r2SCAN gives C on the Si site at the (110) twin boundary in MnP-type NiSi (Si-site substitution, d = 3.3 Å from the GB plane, GB area per solute 0.68 nm²) (remark: not checked against measurements) an energy of the segregated solute minus that of the solute on a substitutional site in bulk NiSi of 0.06 eV. rev-vdW-DF2 gives Si substituting for Ni at the coincidence interface of Pnma NiSi(010) with two sheets of graphene (one antisite atom per 1.13 nm², matched at 4:21 surface cells, rotated by 12.6°, graphene strained by 2.4% and 1%) (remark: not checked against measurements; an idealized interface, with no sites tried inside the graphene) a minimum segregation energy over all sites, relative to a substitutional site in bulk NiSi (negative if bound) of -2.27 eV.